amorphous-phase InGaZnO₄, Zn atom (bonded to 4 O; 3.79 Å from the defect) at interstitial H (charge -1; as H on metal; nearest metals Zn at 1.7 Å, Zn at 1.8 Å, In at 2.2 Å, Zn at 2.5 Å and In at 3.2 Å) | r2SCAN meta-GGA (remark: not checked against measurements; a learned potential made the glass; usually not the lowest form at this charge; without the cell's charged background, about 0.2 eV higher per unit of positive charge; with the core hole its sign may differ) | Zn 1s binding energy shift in the initial-state approximation, relative to the Zn mean in the pristine film 0.09 eV | ΔE_B(Zn 1s, initial state) with respect to the same site in the defect-free cell -0.11 eV